Calculated properties

GGA-PBEsol predicts that a neutral vacancy on the Co sublattice (site 1 of 4) in Mg3HfCo8 (space group P3m1) (36 atoms/cell) has a density of states N(E) averaged over approximately EF ± 0.4 eV of 1.144 states/eV per atom, an electron spin polarization in an energy window around EF of -44.74 %, a net magnetic moment of the simulation cell (spin only) of 25.16 μB and a highest spin magnetic moment among all atomic sites of 1.316 μB.

MS0 predicts that Ag at the Zn position (site 2 of 5) in Ca2NiZn7 (space group C222) (1/21 substitution) (remark: doubtful) has a density of states N(E) averaged over approximately EF ± 0.4 eV of 0.445 states/eV per atom.

HSE predicts that Sr2CoCuP2 (space group P-6m2) (remark: doubtful: the run may have ended in a false, metastable or unconverged electronic or spin state) has a density of states N(E) averaged over approximately EF ± 0.4 eV of 0.178 states/eV per atom, an electron spin polarization in an energy window around EF of -66.82 % and a highest spin magnetic moment among all atomic sites of 1.952 μB.

rVV10 gives Cd at the Ta position (site 2 of 2) in 6R-TaS2 (1/8 substitution) a density of states N(E) averaged over approximately EF ± 0.4 eV of 0.460 states/eV per atom.

GGA-PBEsol gives Fe substituting for Mn in a sheet of MnS2 (25% Fe) a density of states N(E) averaged over approximately EF ± 0.4 eV of 0.514 states/eV per atom, an electron spin polarization in an energy window around EF of -33.33 %, a net magnetic moment of the simulation cell (spin only) of 9.054 μB and a highest spin magnetic moment among all atomic sites of 2.455 μB.

AM05 gives a neutral Ge interstitial in GeNb2SiSb2 (space group P-4m2) (24-atom cell) a density of states N(E) averaged over approximately EF ± 0.4 eV of 0.410 states/eV per atom.

r²SCAN gives Se at the P position in Ba8Pd3P (space group R-3m) (1/4 substitution) a density of states N(E) averaged over approximately EF ± 0.4 eV of 0.751 states/eV per atom.

r²SCAN+SOC predicts that Cd at the Al position in Sc2Pd3Al (space group P-3m1) (1/8 substitution) has a density of states N(E) averaged over approximately EF ± 0.4 eV of 0.530 states/eV per atom.

GGA-PBEsol gives SnGe8C (space group Cm) a density of states N(E) averaged over approximately EF ± 0.4 eV of 0.105 states/eV per atom, a G_VRH of 47.59 GPa, a Young's modulus (Voigt–Reuss–Hill average) of 117.3 GPa, a frequency of the highest optical mode at Γ in the computed cell of 593.7 cm^-1, a ν (Hill average) of 0.233 and a Vickers hardness HV from an empirical formula of 7.186 GPa.

HSE predicts that Au at the Pd position in VPdNi4 (space group F-43m) (1/4 substitution) has a density of states N(E) averaged over approximately EF ± 0.4 eV of 0.580 states/eV per atom.

LDA gives neutral O at an interstitial site in Sc4As3Se (space group Pm-3m) (32 atoms/cell) a density of states N(E) averaged over approximately EF ± 0.4 eV of 0.224 states/eV per atom.

r²SCAN-L gives Pb at the Ge position in Pd6Ge2As (space group P31m) (1/12 substitution) a density of states N(E) averaged over approximately EF ± 0.4 eV of 0.277 states/eV per atom.

optB88-vdW predicts that Pd3PtP2Te6 (space group P-3m1) has a density of states N(E) averaged over approximately EF ± 0.4 eV of 0.402 states/eV per atom.

OFR2 predicts that a neutral vacancy on the Mg sublattice (next to 1 Ga, 10 Mg and 1 Zn) in Mg14ZnGa (space group P-6m2) (48 atoms/cell) (remark: doubtful) has a density of states N(E) averaged over approximately EF ± 0.4 eV of 0.358 states/eV per atom.

r²SCAN+rVV10 predicts that Sc4Hf5ZrCo4 (space group P1) has a density of states N(E) averaged over approximately EF ± 0.4 eV of 1.053 states/eV per atom.

LDA gives TaSn3Te6Se2 (space group Pm) a density of states N(E) averaged over approximately EF ± 0.4 eV of 0.480 states/eV per atom.

GGA-PBEsol gives a neutral Ca vacancy (8-fold site) in Ca4Ag3Ge (space group R-3m) (32-atom cell) a density of states N(E) averaged over approximately EF ± 0.4 eV of 0.443 states/eV per atom.

r²SCAN+SOC gives neutral C at an interstitial site in La5Pb3Se (space group P63/mcm) (36 atoms/cell) a density of states N(E) averaged over approximately EF ± 0.4 eV of 0.572 states/eV per atom.

HISS predicts that I at the S position (3-fold site) in Bi3S4 (space group R-3m) (1/16 substitution) has a density of states N(E) averaged over approximately EF ± 0.4 eV of 0.319 states/eV per atom.

r²SCAN+SOC predicts that I at the Se position (site 1 of 8) in Ta2WMoSe8 (space group P3m1) (1/24 substitution) has a density of states N(E) averaged over approximately EF ± 0.4 eV of 0.311 states/eV per atom.

HSE predicts that Ni at the Cr position in WCrMn4 (space group F-43m) (1/4 substitution) has a density of states N(E) averaged over approximately EF ± 0.4 eV of 0.732 states/eV per atom.

SOGGA predicts that a neutral Ag-on-Pt antisite defect (site 2 of 3) in Pt5AgZn4 (space group P4/mmm) (40 atoms/cell) has a density of states N(E) averaged over approximately EF ± 0.4 eV of 0.270 states/eV per atom.

HSE gives a neutral Se-on-Mn antisite defect (7-fold site) in MnSe (space group R-3m) (24 atoms/cell) (remark: not the ground state; doubtful: the result may owe much to the strain of another method's geometry) a density of states N(E) averaged over approximately EF ± 0.4 eV of 0.185 states/eV per atom and an electron spin polarization in an energy window around EF of 66.30 %.

r²SCAN predicts that PtPd6Ag (space group Fm-3m) has a density of states N(E) averaged over approximately EF ± 0.4 eV of 1.259 states/eV per atom.